Simulation summary

We ran DFT-PBEsol on YInH6O6 (P-6) and found that its effective mass of electrons is 0.37 m₀.
When TlGaS2 (thallium gallium sulfide) (P3m1) is calculated with PET-MAD-S 1.6+D3(BJ) (machine-learned potential), the volume per atom is 24.2 A^3/atom.
When a sheet of MnOF (Pnma) (1 layer) is calculated with rev-vdW-DF2, the workfunction is 6.71 eV.
When a sheet of InSb3Se2Te4 (Pm) (2 layers) is calculated with DFT-HSE06 (remark: doubtful), the CBM depth below vacuum is 4.39 eV.
We ran DFT-PBEsol on P_Ge in ordered Ge0.25Si0.75 (R3m) (under +1.5% of biaxial strain in the (0001) plane ({111} on the underlying cubic axes), 1 in 7) and found that its calculated largest energy gap near the Fermi level is 0.364 eV and its calculated highest occupied to lowest unoccupied eigenvalue gap is 0.000 eV.
We ran vdW-DF-cx on Sn substituting for Bi (next to 3 Ag, 1 Cu and 10 Li) in Li4AgCuBi2 (R3m) (25% Sn) and found that its DOS within ~0.4 eV of E_F is 0.131 states/eV per atom.
When the (11-20) surface of PtAuIn4 (R-3m) (4.6 Å film) is calculated with DFT-r2SCAN, the DOS within ~0.2 eV of E_F is 0.510 states/eV per atom.
When the (001) face of B1 rubidium fluoride (16.8 Å film) is calculated with SevenNet-l3i5 (machine-learned potential), the surface energy is 0.16 J/m2.
Experiment gives NiAs2 (β, rammelsbergite, marcasite type, Pnnm) a band gap of 0.05 eV (ceramic, approximate thermal gap from 400-500 K data, sintered sample, resistivity versus temperature). We ran DFT-r2SCAN on cubic nickel diarsenide and found that its calculated E_g is 0.00 eV.
We ran DFT-PBEsol on the (110) face of MnFePtCo (P4mm) (8.0 Å film) and found that its average distance from each atom to its closest neighbor is 2.449 Å, its film thickness measured between the outermost atomic centers is 6.297 Å and its shortest interatomic distance is 2.320 Å.
We ran DFT-PBEsol on S substituting for Br in RbSn2AsBr2 (P-6m2) (1 in 8) (remark: doubtful) and found that its substitution energy E_sub is 0.96 eV.
We ran MACE-MPA-0 (machine-learned potential) on the (11-20) face of RbLuOS (R3m) (3.7 Å film) and found that its surface energy is 0.34 J/m2.
When the (001) face of TiSe (titanium monoselenide) (Pnma) (6.2 Å film) is calculated with DFT-PBEsol, the workfunction is 4.00 eV.
When a neutral In-on-As antisite (site 5 of 6) in In5AlAs6 (P1) (24-atom cell) is calculated with r2SCAN+D3(BJ), the calculated highest occupied to lowest unoccupied eigenvalue gap is 0.000 eV.
We ran DFT-PBEsol on CuPt-ordered In0.5Al0.5P and found that its volume per atom is 22.8 A^3/atom.
When FeSb2 (Pnnm) is measured, the formation enthalpy is -15.1 kJ/mol (298 K). We ran DFT-PBE on FeSb2 (iron diantimonide) (Pnnm) and found that its E_form is 0.10 eV atom⁻¹.